First-principles data

* a-SiO2 (F coverage: 4.1 nm⁻²), reaction F* + SiMe3(NMe2) → NMe2* + SiMe3F (SiMe3(NMe2) = (dimethylamino)trimethylsilane), 1.45 nm² cell: optB88-vdW//r2SCAN+rVV10 (remark: r2SCAN+rVV10 missed its lab check on barriers; one patch of a glass that a learned potential made; the slab has a lower form) energy barrier with respect to the adsorbed state 1.19 eV, energy of the transition state with respect to the separated reactants 0.29 eV
* Cl-terminated Si(001)-(2×1), reaction SiH3(g) + Cl* → SiH3Cl(g) (abstraction by a radical) at a surface Si atom, 2.36 nm² cell: rev-vdW-DF2//r2SCAN+rVV10 (remark: r2SCAN+rVV10 missed its lab check on barriers; a barrierless path may exist) activation energy with respect to the adsorbed reactant 0.03 eV, ETS − E(separated reactants) -0.12 eV, energy barrier of the reverse surface reaction, from adsorbed products 0.64 eV, maximum uphill energy along the full pathway through desorption, from any state to any later one 0.26 eV